DFT results

DD-PBE0 on HSE06 geometries run on wurtzite gallium(III) nitride, Sn_Ga-V_Ga complex, defect charge -1, electron spin 1/2, point symmetry ~C1 finished: summed spin population Σρ(Ga) = -0.01 electrons, summed spin population Σρ(N) = 1.01 electrons, summed spin population Σρ(Sn) = 0.00 electrons
DFT-HSE06 run on InGaZnO4 in P2/m, Si on Ga's site next to a vacancy of In, Ga and Zn ordered in rows, charge -1, spin 1/2, on the In site with 6 O at a mean 2.19 Å, about C1 symmetry finished: summed spin population Σρ(Ga) = 0.00 electrons, summed spin population Σρ(In) = -0.01 electrons, summed spin population Σρ(O) = 1.01 electrons, summed spin population Σρ(Si) = 0.00 electrons, summed spin population Σρ(Zn) = 0.01 electrons
DD-PBE0 on HSE06 geometries run on beta-Ga2O3 in C2/m, N on O's site next to N on O's site, charge +1, spin 1/2, on the O site with 3 Ga at a mean 1.87 Å and the O site with 3 Ga at a mean 1.87 Å, about C2h symmetry (remark: this charge is never the stable one) finished: summed spin population Σρ(Ga) = 0.09 electrons, summed spin population Σρ(N) = 0.77 electrons, summed spin population Σρ(O) = 0.14 electrons